Co₂LaMgSb₂ in P3̄m1, No. 164; PBEsol; density of states within about 0.2 eV of the Fermi energy 0.659 states/eV per atom; shear modulus (VRH average) 54.33 GPa; VRH-averaged elastic modulus E 137.6 GPa; single-crystal elastic constant C11 187.0 GPa; single-crystal elastic constant C12 56.88 GPa; single-crystal elastic constant C13 67.56 GPa
Pt2Si in P63/mmc; r2SCAN; density of states within about 0.2 eV of the Fermi energy 0.352 states/eV per atom
Ga₂NiIr₂Zr₃Mg in Amm2, No. 38; AM05; density of states within about 0.2 eV of the Fermi energy 0.592 states/eV per atom
NbReSTe3 in P3m1; optB88-vdW; density of states within about 0.2 eV of the Fermi energy 1.012 states/eV per atom
In₆AgSb in P4/mmm, No. 123; LDA; density of states within about 0.2 eV of the Fermi energy 0.453 states/eV per atom
Ni₄MnCo in Pm, No. 6; PBEsol; density of states within about 0.2 eV of the Fermi energy 1.306 states/eV per atom; DOS spin polarization near EF -33.88 %; highest spin moment of any atom 2.597 μ_B
AlCu₂Nb in Fm3̄m, No. 225; LDA; density of states within about 0.2 eV of the Fermi energy 0.707 states/eV per atom; average vF 3.077 10⁵ m/s
ZnIr₂Sc₄ in R3̄m, No. 166; LDA; density of states within about 0.2 eV of the Fermi energy 0.733 states/eV per atom
Bi₂MgEu in I4/mmm, No. 139; rev-vdW-DF2+U; density of states within about 0.2 eV of the Fermi energy 0.155 states/eV per atom; DOS spin polarization near EF 2.79 %; highest spin moment of any atom 6.745 μ_B
Ni₅Nb₂Ta₂ in Immm, No. 71; PBEsol; density of states within about 0.2 eV of the Fermi energy 0.940 states/eV per atom
CuFeS₃ in R3̄, No. 148; HSE06; density of states within about 0.2 eV of the Fermi energy 0.397 states/eV per atom; highest spin moment of any atom 2.080 μ_B
B19 PdTi in Pmma, No. 51, +1% strain applied along the [001] axis; LDA (VWN); density of states within about 0.2 eV of the Fermi energy 1.179 states/eV per atom; average vF 2.920 10⁵ m/s